Calculated properties

Within DFT (r2SCAN), PtIr3Mg2Ge4 in P-4m2 is found to have a g(EF) of 0.38 per eV per atom. Within r2SCAN+rVV10 shifted to the HSE06 gap, Rb2Ag2NpSe4 in C2/m is found to have a refractive index (589 nm, nearly ⊥ ab plane) of 2.51, an index of refraction at 589 nm along a principal axis tilted 9° from b of 2.85 and a real part of the refractive index at 589 nm with the electric field 9° off the a axis of 3.05. SnNi2Hf2 in P4/mbm was studied in DFT (r2SCAN), where its ρλ along the worst axis equals 39.2 ×10⁻¹⁶ Ω m². Within DFT (r2SCAN), Ta3ScMg2N6 in C2/m is found to have a ħω_p of 4.95 eV, an RMS Fermi velocity of 5.70 ×10⁵ m/s, a ρ0 × λ of 12.1 ×10⁻¹⁶ Ω m², a minimum plasma frequency of 3.36 eV, a highest plasma frequency ωp in any direction of 5.83 eV and a figure of merit ρλ along the optimal transport axis of 8.98 ×10⁻¹⁶ Ω m².